crystal; symmetry; functional; result
Ir1 Rh2 V1; Ama2; r²SCAN; "mean Bader charge (V) 1.32 e; mean Bader charge (Rh) -0.35 e; mean Bader charge (Ir) -0.62 e"
Ga2 Mg1 Sc3; P-3m1; r²SCAN; "plasma frequency 2.70 eV; rms Fermi velocity 3.09 ×10⁵ m/s; resistivity times mean free path 22.9 ×10⁻¹⁶ Ω m²; lowest plasma frequency 2.67 eV; highest plasma frequency 2.75 eV; resistivity times mean free path along best axis 22.6 ×10⁻¹⁶ Ω m²"
Hf6P2S; C2/m; r²SCAN; "permittivity at 633 nm (ε1) 1.3; permittivity at 633 nm (ε2) 20"
C2 Cr1 La1 Mn1; I-4m2; r²SCAN; "reflectance (450 nm) 41 %; reflectance (550 nm) 49 %; reflectance (633 nm) 51 %; reflectance (650 nm) 52 %"